Simulation summary

## Cs$_2$AlH$_4$F (P4/mmm)
LDA results
remark: doubtful: it includes the strain energy of another functional's geometry
energy of mixing from Cs2AlF5 and Cs2AlH5 in the P4/mmm structure: 25.86 meV/atom